First-principles data

compound; system; method; remark; result
elementary step SiH3I* + * → SiH2I* + H* on TaSi2(10-12) with Si termination; -; RPBE//rev-vdW-DF2; not checked against measurements; reaction energy E_rxn, non-interacting separate adsorbates -0.87 eV
Si(001)-(2×1), bare except at the reaction site; "reaction Si2H5* → SiH2* + SiH3* (decomposition of an adsorbed fragment; the group's SiH3 moves to a surface Si atom that is three or more bonds from its site, and its Si atom bonds to a surface Si atom that is bonded to its site) at neighbouring atoms of two dimers in one row (Si-Si2H5 and Si-H), A = 2.36 nm² per surface cell"; r2SCAN+rVV10; "not checked against measurements; a bare dimer is flat rather than buckled in some state"; reaction energy -0.83 eV
Si vacancy near the interface of SiO2 on Si(001) under 1.5% biaxial compression; depth 2.1 Å in Si (interface 1), site coordinated by 4 Si; HSE06; "one site in one model; this method missed its lab check"; "thermodynamic charge-state transition energy (+1/0) from the top of the silicon valence band 0.37 eV; distance of the (+1/0) trap level below EC of Si 0.58 eV; thermodynamic transition level ε(+1/0) relative to the valence band maximum of amorphous SiO2 3.90 eV; (+1/0) charge transition level below the CBM of amorphous SiO2 3.57 eV; thermodynamic charge-state transition energy (0/-1) from the top of the silicon valence band 0.62 eV; distance of the (0/-1) trap level below EC of Si 0.33 eV"
trigonal Te; C in an interstitial position; r2SCAN+rVV10 with HSE06 band edges; "a lower state may be missing; a charge may not be stable; this method missed its lab check"; "q_max (stable charge states) 2 e; lower limit of the stable charge states -2 e"
reconstruction of the F-bearing fluorinated (-111) facet of m-ZrO2, with 0.8 O removed per nm² and 2 F put in place of each; surface area of 1.33 nm² per cell; RPBE//r2SCAN+rVV10; a rebuilt layer, which a real surface needn't reach; vacuum potential energy step change from the unmodified surface, relative to the deep-slab potential 0.08 eV
the gas-phase reaction YCp2(iPr) → YCp2 + iPr; -; a collision-limit estimate on PBE0-D3(BJ); not checked against measurements; "log10 of the upper-bound first-order rate constant (s⁻¹) in the high-pressure limit at 200 °C -6.7; log10 of the upper-bound first-order rate constant (s⁻¹) in the high-pressure limit at 300 °C -2.0; log10 of the upper-bound first-order rate constant (s⁻¹) in the high-pressure limit at 400 °C 1.2"
the gas-phase silylation TiBr4 + SiH4 → Ti(SiH3)Br3 + HBr; -; r2SCAN-D4//ωB97X-D3(BJ); not checked against measurements; enthalpic barrier at 298 K from infinitely separated reactants along the singlet reaction path 186.2 kJ mol⁻¹
SiClCH3* → CH3* + SiCl* on Ru/Si-terminated RuSi(110) with the CsCl structure; -; RPBE//rev-vdW-DF2; not checked against measurements; reaction energy E_rxn, non-interacting separate adsorbates 0.79 eV
hafnium-doped P6₃mc ZnO with 1.39% substitution on the zinc sublattice (5.9×10²⁰ dopant atoms/cm³); regularly spaced neutral dopants, constrained to the pristine r2SCAN cell, no SO coupling; LAK on r2SCAN geometries; not checked against measurements; electron Fermi energy referenced to the conduction band edge 1.175 eV
Mn substituting for Ru at the Σ3 (112)[1-10] symmetric tilt grain boundary in CsCl-type RuAl; 2.29 solute atoms per nm²; r2SCAN; -; "nearest-neighbour Mn–Ru spacing (minimum) 2.53 Å; nearest-neighbour Mn–Al spacing (minimum) 2.61 Å; Bader charge qB of the Mn impurity 0.30 e; segregation-induced normal expansion of the grain boundary, relative to the undecorated boundary 0.01 Å; magnetic moment of the Mn solute 3.45 μB"
amorphous phase of In-Ga-Zn-O with 1:4:1 cation stoichiometry; "Ga atom (bonded to 5 O; to 4 O without the defect; 3.84 Å from the defect) at an O vacancy (charge +2; the missing O was bonded to 3 Ga; nearest metals Ga at 1.8 Å, Ga at 2.1 Å, Ga at 2.3 Å, In at 2.8 Å and Ga at 3.3 Å)"; r2SCAN; "not checked against measurements; a learned potential made the glass; includes a lasting rearrangement of the glass; without the cell's charged background, about 0.2 eV higher per unit of positive charge; with the core hole its sign may differ"; "Ga 1s BE shift (initial state only) vs. mean Ga BE of the defect-free film 0.18 eV; initial-state ΔBE(Ga 1s) vs. the same atom without the defect 0.16 eV"
body-centered cubic Mo; Ag-vacancy complex, in the lowest-lying minimum on its diffusion path; PBEsol; this method missed its lab check; trace of the relaxation volume tensor -5.2 Å^3